DFT results

We ran r2SCAN on orthorhombic TiAgAu4 in No. 47 and found that its average volume per atom is 17.3 Å^3/atom. When orthorhombic Hf2Fe3Ga4 in No. 69 is calculated with r2SCAN, the average volume per atom is 14.9 Å^3/atom. We ran r2SCAN on Ca2Sc2Si2O in I4/mmm and found that its average volume per atom is 20.4 Å^3/atom. We ran r2SCAN on monoclinic HfTi2Fe4As4 in No. 6 and found that its average volume per atom is 15.6 Å^3/atom.